Simulation summary

formula & system & theory & bond length from Cr to the ligand's carboxyl O [Å] & bond length from Cr to the ligand's amine N [Å] & bond length from Cr to water [Å] \\
\hline
[Cr(C$_{2}$H$_{4}$NO$_{2}$)$_{2}$(H$_{2}$O)$_{2}$]⁺ in aqueous solution & octahedral, quartet, ligand bound by 2 amine N and 2 carboxyl O; ligand, in any protonation state: glycinate & B3LYP-D4/C-PCM with no outer waters & 1.935 & 2.078 & 2.049 \\